Simulation summary

gaseous WCl5(OEt)⁻, doublet, anion of: pentachloro(ethoxo)tungsten / ωB97X-D3(BJ) / shortest W-Cl distance (center to ligand): 2.328 Å / longest W-Cl distance (center to ligand): 2.388 Å / W-O distance: 1.822 Å / smallest Cl-W-Cl angle: 87 degrees / largest Cl-W-Cl angle: 179 degrees / smallest Cl-W-O angle: 86 degrees
gaseous WCl3(OH)⁻, quartet, anion of: trichloro(hydroxo)tungsten / ωB97X-D3(BJ) / shortest W-Cl distance (center to ligand): 2.349 Å / longest W-Cl distance (center to ligand): 2.425 Å / W-O distance: 1.918 Å / smallest Cl-W-Cl angle: 94 degrees / largest Cl-W-Cl angle: 157 degrees / smallest Cl-W-O angle: 85 degrees
gaseous WCl4(NH2), name: amidotetrachlorotungsten / ωB97X-D3(BJ) / shortest W-Cl distance (center to ligand): 2.252 Å / longest W-Cl distance (center to ligand): 2.310 Å / W-N distance: 1.887 Å / smallest Cl-W-Cl angle: 91 degrees / largest Cl-W-Cl angle: 175 degrees / smallest Cl-W-N angle: 87 degrees
gaseous WCl5(SMe)⁻, doublet, anion of: pentachloro(methanethiolato)tungsten / ωB97X-D3(BJ) / shortest W-Cl distance (center to ligand): 2.330 Å / longest W-Cl distance (center to ligand): 2.384 Å / W-S distance: 2.310 Å / smallest Cl-W-Cl angle: 88 degrees / largest Cl-W-Cl angle: 179 degrees / smallest Cl-W-S angle: 89 degrees
gaseous WCl4(OH)2 / PBE0-D3(BJ) / shortest W-Cl distance (centre to ligand): 2.274 Å / longest W-Cl distance (centre to ligand): 2.386 Å / W-O distance (centre to ligand): 1.841 Å / intrinsic atomic orbital charge on the central W: 1.64 e / Bader charge on the central W: 2.86 e
gaseous WCl5(PH3) / PBE0-D3(BJ) / shortest W-Cl distance (centre to ligand): 2.267 Å / longest W-Cl distance (centre to ligand): 2.321 Å / W-P distance (centre to ligand): 2.565 Å / intrinsic atomic orbital charge on the central W: 1.17 e / Bader charge on the central W: 2.28 e